DFT results

r2SCAN+SOC + Boltzmann transport with a constant mean free path predicts that intermetallic CaNiIn2 (Cmcm, #63) (r2SCAN-relaxed structure, a < c < b) (remark: the same calculation in r2SCAN missed its lab check) has an apparent carrier concentration from the magnitude of the mean Hall coefficient at 295 K of 12.6 ×10²² cm⁻³ and a carrier Hall mobility normalised to a mean free path of 1 nm at 295 K of 0.332 cm²/(V s). r2SCAN + Boltzmann transport with a constant mean free path gives Hg (P6/mmm) (r2SCAN structure) (remark: this method missed its lab check; the lattice has imaginary phonons at 295 K in one or more functionals) an apparent carrier concentration from the magnitude of the mean Hall coefficient at 295 K of 0.534 ×10²² cm⁻³ and a carrier Hall mobility normalised to a mean free path of 1 nm at 295 K of 3.78 cm²/(V s). HSE06 + Boltzmann transport with a constant mean free path gives intermetallic CaPb3 (Pm-3m, #221) (r2SCAN lattice parameters and atomic positions) (remark: the same calculation in r2SCAN missed its lab check; the lattice has imaginary phonons at 295 K in one or more functionals) an apparent carrier concentration from the magnitude of the mean Hall coefficient at 295 K of 0.268 ×10²² cm⁻³ and a carrier Hall mobility normalised to a mean free path of 1 nm at 295 K of 10.3 cm²/(V s). r2SCAN+SOC + Boltzmann transport with a constant mean free path predicts that intermetallic Ca3Hg2 (P4/mbm, #127) (r2SCAN lattice parameters and atomic positions) (remark: the same calculation in r2SCAN missed its lab check) has an apparent carrier concentration from the magnitude of the mean Hall coefficient at 295 K of 3.76 ×10²² cm⁻³ and a carrier Hall mobility normalised to a mean free path of 1 nm at 295 K of 0.774 cm²/(V s). r2SCAN+SOC + Boltzmann transport with a constant mean free path predicts that Ti2GeC MAX phase (r2SCAN lattice parameters and atomic positions) (remark: the same calculation in r2SCAN missed its lab check) has an apparent carrier concentration from the magnitude of the mean Hall coefficient at 295 K of 3.60 ×10²² cm⁻³ and a carrier Hall mobility normalised to a mean free path of 1 nm at 295 K of 1.36 cm²/(V s). PBEsol + Boltzmann transport with a constant mean free path gives silver telluride (AgTe3) (Im-3m, #229) (r2SCAN lattice parameters and atomic positions) (remark: the same calculation in r2SCAN missed its lab check; without dispersion, so weakly bound layers or chains may lie too far apart; the lattice has imaginary phonons at 295 K in one or more functionals) an apparent carrier concentration from the magnitude of the mean Hall coefficient at 295 K of 8.52 ×10²² cm⁻³ and a carrier Hall mobility normalised to a mean free path of 1 nm at 295 K of 0.632 cm²/(V s). HSE06 + Boltzmann transport with a constant mean free path predicts that YZnSn2 (P4/nmm) (r2SCAN structure) (remark: the same calculation in r2SCAN missed its lab check) has an apparent carrier concentration from the magnitude of the mean Hall coefficient at 295 K of 1.86 ×10²² cm⁻³ and a carrier Hall mobility normalised to a mean free path of 1 nm at 295 K of 2.18 cm²/(V s). PBEsol + Boltzmann transport with a constant mean free path predicts that scandium rhodium carbide (Sc3RhC4) (C2/m, #12) (crystal structure from r2SCAN, cell edges c, a, b in order of increasing length) (remark: the same calculation in r2SCAN missed its lab check; so anisotropic that a polycrystal's value can lie far from the mean) has an apparent carrier concentration from the magnitude of the mean Hall coefficient at 295 K of 0.794 ×10²² cm⁻³ and a carrier Hall mobility normalised to a mean free path of 1 nm at 295 K of 2.06 cm²/(V s). r2SCAN + Boltzmann transport with a constant mean free path predicts that tantalum molybdenum nitride (TaMoN) (P4/nmm, #129) (r2SCAN lattice parameters and atomic positions) (remark: this method missed its lab check; the lattice has imaginary phonons at 295 K in one or more functionals; so anisotropic that a polycrystal's value can lie far from the mean) has an apparent carrier concentration from the magnitude of the mean Hall coefficient at 295 K of 2.07 ×10²² cm⁻³ and a carrier Hall mobility normalised to a mean free path of 1 nm at 295 K of 2.29 cm²/(V s). PBEsol + Boltzmann transport with a constant mean free path predicts that CsCl-type HgLi (Pm-3m, #221) (r2SCAN lattice parameters and atomic positions) (remark: the same calculation in r2SCAN missed its lab check) has an apparent carrier concentration from the magnitude of the mean Hall coefficient at 295 K of 9.90 ×10²² cm⁻³ and a carrier Hall mobility normalised to a mean free path of 1 nm at 295 K of 0.689 cm²/(V s). PBEsol + Boltzmann transport with a constant mean free path gives hafnium copper germanide (Hf3Cu4Ge2) (P-62m, #189) (r2SCAN lattice parameters and atomic positions) (remark: the same calculation in r2SCAN missed its lab check) an apparent carrier concentration from the magnitude of the mean Hall coefficient at 295 K of 1.11 ×10²² cm⁻³ and a carrier Hall mobility normalised to a mean free path of 1 nm at 295 K of 1.90 cm²/(V s). r2SCAN + Boltzmann transport with a constant mean free path gives intermetallic Au2Ga (Cmc21, #36) (r2SCAN-relaxed structure, a < c < b) (remark: this method missed its lab check; the bands' parts of the mean Hall coefficient nearly cancel, so unequal scattering could change even its sign) an apparent carrier concentration from the magnitude of the mean Hall coefficient at 295 K of 1.71 ×10²² cm⁻³ and a carrier Hall mobility normalised to a mean free path of 1 nm at 295 K of 1.47 cm²/(V s). r2SCAN+SOC + Boltzmann transport with a constant mean free path predicts that tantalum osmium telluride (TaOsTe4) (Pmn21, #31) (crystal structure from r²SCAN, cell edges a, b, c in order of increasing length) (remark: the same calculation in r2SCAN missed its lab check; without dispersion, so weakly bound layers or chains may lie too far apart; so anisotropic that a polycrystal's value can lie far from the mean) has an apparent carrier concentration from the magnitude of the mean Hall coefficient at 295 K of 0.863 ×10²² cm⁻³ and a carrier Hall mobility normalised to a mean free path of 1 nm at 295 K of 1.17 cm²/(V s). r2SCAN + Boltzmann transport with a constant mean free path gives yttrium nickel aluminum germanide (Y3NiAl3Ge2) (P-62m, #189) (r2SCAN lattice parameters and atomic positions) (remark: this method missed its lab check; the bands' parts of the mean Hall coefficient nearly cancel, so unequal scattering could change even its sign) an apparent carrier concentration from the magnitude of the mean Hall coefficient at 295 K of 8.98 ×10²² cm⁻³ and a carrier Hall mobility normalised to a mean free path of 1 nm at 295 K of 0.318 cm²/(V s). PBEsol + Boltzmann transport with a constant mean free path gives intermetallic Cu2TiAl (Fm-3m, #225) (r2SCAN lattice parameters and atomic positions) (remark: the same calculation in r2SCAN missed its lab check) an apparent carrier concentration from the magnitude of the mean Hall coefficient at 295 K of 3.23 ×10²² cm⁻³ and a carrier Hall mobility normalised to a mean free path of 1 nm at 295 K of 1.69 cm²/(V s). PBEsol + Boltzmann transport with a constant mean free path predicts that Li2AgPb (F-43m) (r2SCAN structure) (remark: the same calculation in r2SCAN missed its lab check) has an apparent carrier concentration from the magnitude of the mean Hall coefficient at 295 K of 2.67 ×10²² cm⁻³ and a carrier Hall mobility normalised to a mean free path of 1 nm at 295 K of 1.81 cm²/(V s). HSE06 + Boltzmann transport with a constant mean free path gives HfBeSi (P63/mmc) (r2SCAN structure) (remark: the same calculation in r2SCAN missed its lab check) an apparent carrier concentration from the magnitude of the mean Hall coefficient at 295 K of 0.707 ×10²² cm⁻³ and a carrier Hall mobility normalised to a mean free path of 1 nm at 295 K of 2.03 cm²/(V s). PBEsol + Boltzmann transport with a constant mean free path predicts that B2 PtSc (r2SCAN lattice parameters and atomic positions) (remark: the same calculation in r2SCAN missed its lab check; the lattice has imaginary phonons at 295 K in one or more functionals) has an apparent carrier concentration from the magnitude of the mean Hall coefficient at 295 K of 12.5 ×10²² cm⁻³ and a carrier Hall mobility normalised to a mean free path of 1 nm at 295 K of 0.682 cm²/(V s). PBEsol + Boltzmann transport with a constant mean free path predicts that strontium nickel germanide (SrNi3Ge2) (P63/mmc, #194) (r2SCAN lattice parameters and atomic positions) (remark: the same calculation in r2SCAN missed its lab check; so anisotropic that a polycrystal's value can lie far from the mean) has an apparent carrier concentration from the magnitude of the mean Hall coefficient at 295 K of 2.03 ×10²² cm⁻³ and a carrier Hall mobility normalised to a mean free path of 1 nm at 295 K of 2.36 cm²/(V s). r2SCAN + Boltzmann transport with a constant mean free path predicts that intermetallic Li7Sn2 (Cmmm, #65) (crystal structure from r2SCAN, cell edges c, a, b in order of increasing length) (remark: this method missed its lab check; so anisotropic that a polycrystal's value can lie far from the mean) has an apparent carrier concentration from the magnitude of the mean Hall coefficient at 295 K of 0.560 ×10²² cm⁻³ and a carrier Hall mobility normalised to a mean free path of 1 nm at 295 K of 2.25 cm²/(V s). r2SCAN+SOC + Boltzmann transport with a constant mean free path gives cubic Laves phase Pt2La (r2SCAN lattice parameters and atomic positions) (remark: the same calculation in r2SCAN missed its lab check) an apparent carrier concentration from the magnitude of the mean Hall coefficient at 295 K of 0.387 ×10²² cm⁻³ and a carrier Hall mobility normalised to a mean free path of 1 nm at 295 K of 5.92 cm²/(V s). r2SCAN+SOC + Boltzmann transport with a constant mean free path predicts that V2IrB2 (Pnnm) (r2SCAN structure, axes c < a < b) (remark: the same calculation in r2SCAN missed its lab check; so anisotropic that a polycrystal's value can lie far from the mean) has an apparent carrier concentration from the magnitude of the mean Hall coefficient at 295 K of 24.5 ×10²² cm⁻³ and a carrier Hall mobility normalised to a mean free path of 1 nm at 295 K of 0.169 cm²/(V s). r2SCAN+SOC + Boltzmann transport with a constant mean free path gives Zr2Ni3Si4 (Cmce) (r2SCAN structure, axes a < c < b) (remark: the same calculation in r2SCAN missed its lab check; so anisotropic that a polycrystal's value can lie far from the mean) an apparent carrier concentration from the magnitude of the mean Hall coefficient at 295 K of 1.96 ×10²² cm⁻³ and a carrier Hall mobility normalised to a mean free path of 1 nm at 295 K of 1.53 cm²/(V s). LAK + Boltzmann transport with a constant mean free path gives Chevrel-phase Mo6TlSe8 (r2SCAN lattice parameters and atomic positions) (remark: the same calculation in r2SCAN missed its lab check) an apparent carrier concentration from the magnitude of the mean Hall coefficient at 295 K of 0.983 ×10²² cm⁻³ and a carrier Hall mobility normalised to a mean free path of 1 nm at 295 K of 1.25 cm²/(V s). PBEsol + Boltzmann transport with a constant mean free path gives NaCl-type ScSe (r2SCAN lattice parameters and atomic positions) (remark: the same calculation in r2SCAN missed its lab check; the lattice has imaginary phonons at 295 K in one or more functionals) an apparent carrier concentration from the magnitude of the mean Hall coefficient at 295 K of 3.07 ×10²² cm⁻³ and a carrier Hall mobility normalised to a mean free path of 1 nm at 295 K of 2.13 cm²/(V s). r2SCAN + Boltzmann transport with a constant mean free path predicts that magnesium nickel boride (MgNi3B2) (P6422, #181) (r2SCAN lattice parameters and atomic positions) (remark: this method missed its lab check; so anisotropic that a polycrystal's value can lie far from the mean) has an apparent carrier concentration from the magnitude of the mean Hall coefficient at 295 K of 0.506 ×10²² cm⁻³ and a carrier Hall mobility normalised to a mean free path of 1 nm at 295 K of 2.96 cm²/(V s). r2SCAN + Boltzmann transport with a constant mean free path gives niobium nickel telluride (NbNiTe5) (Cmcm, #63) (crystal structure from r²SCAN, cell edges a, b, c in order of increasing length) (remark: this method missed its lab check; without dispersion, so weakly bound layers or chains may lie too far apart; so anisotropic that a polycrystal's value can lie far from the mean) an apparent carrier concentration from the magnitude of the mean Hall coefficient at 295 K of 0.687 ×10²² cm⁻³ and a carrier Hall mobility normalised to a mean free path of 1 nm at 295 K of 2.45 cm²/(V s). HSE06 + Boltzmann transport with a constant mean free path gives intermetallic Ca2In (Pnma, #62) (geometry optimized at the r²SCAN level, axis convention b < a < c) (remark: the same calculation in r2SCAN missed its lab check) an apparent carrier concentration from the magnitude of the mean Hall coefficient at 295 K of 2.03 ×10²² cm⁻³ and a carrier Hall mobility normalised to a mean free path of 1 nm at 295 K of 0.724 cm²/(V s). r2SCAN + Boltzmann transport with a constant mean free path predicts that SrBi3 (Pm-3m) (r2SCAN structure) (remark: this method missed its lab check; without dispersion, so weakly bound layers or chains may lie too far apart; the bands' parts of the mean Hall coefficient nearly cancel, so unequal scattering could change even its sign) has an apparent carrier concentration from the magnitude of the mean Hall coefficient at 295 K of 5.02 ×10²² cm⁻³ and a carrier Hall mobility normalised to a mean free path of 1 nm at 295 K of 0.956 cm²/(V s). LAK + Boltzmann transport with a constant mean free path predicts that strontium platinum antimonide (SrPtSb) (P-6m2, #187) (r2SCAN lattice parameters and atomic positions) (remark: the same calculation in r2SCAN missed its lab check; without dispersion, so weakly bound layers or chains may lie too far apart; so anisotropic that a polycrystal's value can lie far from the mean) has an apparent carrier concentration from the magnitude of the mean Hall coefficient at 295 K of 1.66 ×10²² cm⁻³ and a carrier Hall mobility normalised to a mean free path of 1 nm at 295 K of 2.29 cm²/(V s). HSE06 + Boltzmann transport with a constant mean free path predicts that SrHg3 (P63/mmc) (r2SCAN structure) (remark: the same calculation in r2SCAN missed its lab check) has an apparent carrier concentration from the magnitude of the mean Hall coefficient at 295 K of 4.25 ×10²² cm⁻³ and a carrier Hall mobility normalised to a mean free path of 1 nm at 295 K of 1.03 cm²/(V s). LAK + Boltzmann transport with a constant mean free path predicts that CsCl-type PdCa (r2SCAN lattice parameters and atomic positions) (remark: the same calculation in r2SCAN missed its lab check) has an apparent carrier concentration from the magnitude of the mean Hall coefficient at 295 K of 5.48 ×10²² cm⁻³ and a carrier Hall mobility normalised to a mean free path of 1 nm at 295 K of 0.696 cm²/(V s).